Calculated properties

At the HSE06 level, gallium on the arsenic site complexed with an arsenic vacancy defect in cubic GaAs (charge +2, spin 1/2, about Cs symmetry, nucleus: Ga with 4 Ga at 2.35 to 2.46 Å, part of the defect and with the most spin) (remark: probably depends on the cell's size; the isotropic part lacks core polarization) shows an isotropic ⁶⁹Ga hyperfine coupling a of -102 MHz and an axial ⁶⁹Ga hyperfine coupling b (A∥ = a + 2b) of 78.9 MHz. According to DD-PBE0 on HSE06 geometries, substitutional lithium on the gallium site complexed with a lithium interstitial in wurtzite GaN in No. 186 (charge 0, spin 1/2, about Cs symmetry, nucleus: Ga with 4 N at 1.91 to 1.97 Å and 1 Li at 2.62 Å, 1.97 Å from the atom with the most spin, mean of 2 alike) (remark: the isotropic part lacks core polarization) has an isotropic ⁶⁹Ga hyperfine coupling a of -88.4 MHz and an axial ⁶⁹Ga hyperfine coupling b (A∥ = a + 2b) of 2.06 MHz. At the DD-PBE0 on HSE06 geometries level, Ti on Ga's site in zinc-blende GaP in F-43m (charge -1, spin 1, about Td symmetry, nucleus: Ga with 4 P at 2.33 to 2.37 Å, 3.87 Å from the atom with the most spin, mean of 12 alike) (remark: the isotropic part lacks core polarization) shows an isotropic ⁶⁹Ga hyperfine coupling a of 73.9 MHz and an axial ⁶⁹Ga hyperfine coupling b (A∥ = a + 2b) of 1.36 MHz. According to HSE06, substitutional arsenic on the gallium site in beta-Ga2O3 (charge +1, spin 1/2, on the Ga site with 4 O at a mean 1.84 Å, about Cs symmetry, nucleus: Ga with 6 O at 1.91 to 2.10 Å, 3.52 Å from the atom with the most spin, mean of 2 alike) (remark: this charge is never the stable one; the isotropic part lacks core polarization) has an isotropic ⁶⁹Ga hyperfine coupling a of 25.5 MHz and an axial ⁶⁹Ga hyperfine coupling b (A∥ = a + 2b) of 2.44 MHz.